Computed values

a film of NbSe$_2$(0001) on SrZnO$_2$(001) was studied in r²SCAN+rVV10 with HSE06 band edges (remark: this method failed a lab check: a barrier's change between two metals on one substrate), where its n-type SBH equals 2.53 eV and its p-type SBH equals 1.33 eV. ML GeSe on a Pd(100) electrode was studied in r²SCAN+rVV10 with HSE06 band edges (remark: the sheet didn't stay whole; this method failed a lab check: a barrier's change between two contacts, against spectra), where its n-type SBH equals 0.819 eV and its p-type SBH equals 1.05 eV. Within r²SCAN+rVV10 with HSE06 band edges, a film of Nb$_2$Se$_3$(10$\bar{1}$) on Ga$_2$AsP(100) [zincblende (110)] (remark: this method failed a lab check: a barrier's change between two metals on one substrate) is found to have an n-type SBH of 1.17 eV and a p-type SBH of 0.585 eV. Sb on ZnSe(001) was studied in r²SCAN with HSE06 band edges (remark: this method failed a lab check: a barrier's change between two contacts on one III–V crystal; this method failed a lab check: a barrier's change between two nitrides or other such compounds on Si or Ge), where its n-type SBH equals 1.32 eV and its p-type SBH equals 0.969 eV. Measurements on Sb on ZnSe find a Schottky barrier for electrons of 1.34 eV (300 K, n-type; average where reported values spread). Within r²SCAN+rVV10 with HSE06 band edges, Rh(111) on TiO2(101) (anatase structure) is found to have an n-type SBH of 0.424 eV. In the lab, Rh on TiO2 (rutile) shows a Schottky barrier for electrons of 0 eV (n-type, in hydrogen atmosphere). Within r²SCAN with HSE06 band edges, Zn on Si(111) is found to have an n-type SBH of 0.739 eV and a p-type SBH of 0.380 eV. In the lab, Zn on Si shows a Schottky barrier for electrons of 0.75 eV (300 K, n-type) and a Schottky barrier for holes of 0.5 eV (p-type). a film of Mo$_3$Ge(100) on cubic C(100) was studied in r²SCAN+rVV10 with HSE06 band edges (remark: this method failed a lab check: a barrier's change between two metals on one substrate), where its n-type SBH equals 3.51 eV and its p-type SBH equals 1.79 eV. Within r²SCAN+rVV10 with HSE06 band edges, P-6m2 WC(11-20) on Cmc21 Si2N2O(100) (remark: this method failed a lab check: a barrier's change between two metals on one substrate) is found to have an n-type SBH of 3.97 eV and a p-type SBH of 2.69 eV. Within r²SCAN+rVV10 with HSE06 band edges, Fm-3m TaC(100) on R-3 MgPdF6(21-3-2) (remark: this method failed a lab check: a barrier's change between two metals on one substrate) is found to have an n-type SBH of 0.556 eV and a p-type SBH of 3.68 eV. Within r²SCAN+rVV10 with HSE06 band edges, a film of Ti$_6$O(10$\bar{1}$0) on CrSBr(001) (remark: this method failed a lab check: a barrier's change between two metals on one substrate) is found to have an n-type SBH of 0.308 eV and a p-type SBH of 1.43 eV. Within r²SCAN+rVV10 with HSE06 band edges, a film of TiRe(100) on GeS(100) (remark: this method failed a lab check: a barrier's change between two metals on one substrate) is found to have an n-type SBH of 0.524 eV and a p-type SBH of 1.16 eV. a film of PdCoO$_2$(0001) on ZnAl$_2$O$_4$(111) was studied in r²SCAN+rVV10 with HSE06 band edges (remark: this method failed a lab check: a barrier's change between two metals on one substrate), where its n-type SBH equals 2.39 eV and its p-type SBH equals 3.65 eV.